{"formula": "AuY2LiO2Te2", "sg": "P-4m2", "case": "+0.8% axial strain in the [100] direction", "xc": "SCAN", "volume [Å³/atom]": 20}
{"formula": "AlCaSr2", "sg": "P4mm", "xc": "HISS", "lowest optical phonon at the zone centre (negative if imaginary) [cm⁻¹]": 59.35}